formula & symmetry & case & method & result \\
\hline
CsCl-type PdAl(110) surface & - & 10.9 Å thick film & DFT-PBE & mean density of states in a window of roughly ±0.2 eV centred on E_F 0.364 states/eV per atom \\
trigonal CuGaS2 & No. 156 & - & PET-OMat-S (machine-learned potential) & formation energy -0.49 eV atom⁻¹ \\